We ran HSE06 ΔSCF on r2SCAN+rVV10 geometries on an O atom (bonded to C, and to Zn of the surface; accepting an H bond from O) of intact adsorbed CO on hydroxylated wz-ZnO(0001) (5.6 μ-OH nm⁻²) (θ = 0.92 nm⁻²) (remark: the slab has an unscreened polarization field; the slab's own field lowers the top's lines by roughly 0.2 eV against the substrate's; a bond of the surface opens) and found that its BE(O 1s) relative to E$_{vac}$ of the surface prior to adsorption (single-line experimental calibration) is 534.15 eV and its ΔE$_{B}$(O 1s) relative to the substrate line is 1.03 eV.